1. Li5Si2 (R-3m): r2SCAN density 1.51 g/cm³, energy above competing phases -2 meV/atom, cohesive energy 2.74 eV/atom, states at Fermi level 0.14 per eV per atom
2. scandium oxysulfide (Sc2O2S) (P-3m1): r2SCAN density 3.79 g/cm³, energy above competing phases 7 meV/atom
3. CuGe2P2 (P1): r2SCAN density 4.69 g/cm³, cohesive energy 3.75 eV/atom, states at Fermi level 0.152 per eV per atom
4. Sc2SrSe4 (P2/m): r2SCAN+rVV10 density 4.36 g/cm³, energy above competing phases 44 meV/atom, cohesive energy 5.10 eV/atom
5. BaNa2Rb2Sb2 (R-3m): r2SCAN+rVV10 density 3.83 g/cm³, cohesive energy 2.43 eV/atom
6. Li2AgSb (F-43m): r2SCAN density 5.59 g/cm³, energy above competing phases -6 meV/atom, cohesive energy 2.65 eV/atom
7. HgAg2Pd (P4/mmm): PBEsol density 12.93 g/cm³, states at Fermi level 0.25 per eV per atom
8. RbNa2Mg2Sb4 (P4/nmm): r2SCAN density 4.05 g/cm³, cohesive energy 2.35 eV/atom, states at Fermi level 0.364 per eV per atom
9. TlIBrF (P21/m): rev-vdW-DF2 density 5.77 g/cm³, energy above competing phases 32 meV/atom
10. LiSi8 (P-43m): PBEsol density 2.33 g/cm³, states at Fermi level 0.27 per eV per atom
11. PtTeS (P3m1): r2SCAN+rVV10 density 9.37 g/cm³, energy above competing phases 54 meV/atom, cohesive energy 4.28 eV/atom, states at Fermi level 0.22 per eV per atom
12. Ba2MgBr6 (P-62m): r2SCAN+rVV10 density 4.88 g/cm³, cohesive energy 3.83 eV/atom
13. Y2NbN3 (Immm): r2SCAN density 6.67 g/cm³, energy above competing phases 114 meV/atom, cohesive energy 6.48 eV/atom, states at Fermi level 0.37 per eV per atom
14. Li6PbSi (R-3m): r2SCAN density 3.50 g/cm³, energy above competing phases 48 meV/atom, cohesive energy 2.41 eV/atom, states at Fermi level 0.32 per eV per atom
15. Re4ScSi2 (Cmmm): r2SCAN density 12.57 g/cm³, energy above competing phases 98 meV/atom, cohesive energy 6.60 eV/atom, states at Fermi level 0.61 per eV per atom
16. AgNa2Sb (Cmcm): r2SCAN+rVV10 density 4.46 g/cm³, energy above competing phases -30 meV/atom, cohesive energy 2.48 eV/atom
17. Pt2YCaP2 (P-6m2): r2SCAN+rVV10 density 8.35 g/cm³, energy above competing phases 12 meV/atom, cohesive energy 5.70 eV/atom, states at Fermi level 0.35 per eV per atom
18. LiInMo3O8 (P3m1): r2SCAN+U density 6.23 g/cm³, energy above competing phases 72 meV/atom
19. KBaBi (P63/mmc): r2SCAN+rVV10 density 5.34 g/cm³, cohesive energy 2.84 eV/atom
20. Al2ScBO2 (P-3m1): r2SCAN density 3.25 g/cm³
21. ZnBa2Cl6 (P-3): r2SCAN+rVV10 density 4.12 g/cm³, cohesive energy 4.02 eV/atom
22. CuZrSiP (P4/nmm): r2SCAN density 5.83 g/cm³, energy above competing phases 18 meV/atom, cohesive energy 5.20 eV/atom, states at Fermi level 0.14 per eV per atom
23. Ir2YLaH4 (Amm2): r2SCAN density 9.74 g/cm³, energy above competing phases 36 meV/atom, cohesive energy 4.67 eV/atom, states at Fermi level 0.11 per eV per atom
24. Al7Y3C7 (P-3): r2SCAN density 4.05 g/cm³, cohesive energy 5.71 eV/atom, states at Fermi level 0.145 per eV per atom